## additional Cl atom in a-W2C, one cell, ground-state site, nearest neighbors W at 2.38, 2.44, 2.47, 2.82, 3.04 and 3.04 Å
DFT (r2SCAN) results
remark: a most stable site has a host atom moved to another place, and a lower one may have been missed; a learned potential made the glass
lowest of the three local vibrational mode (LVM) frequencies of Cl in the frozen host: 227 cm-1
middle of the three Cl normal-mode frequencies in a rigid host: 254 cm-1
highest of the three normal-mode frequencies of chlorine in a rigid host: 352 cm-1